crystal, symmetry, theory, remark, ΔE_f [eV per atom]
PbSiP₂, "I-42d, tetragonal", DFT-LDA, doubtful: it includes the strain energy of another functional's geometry, 0.0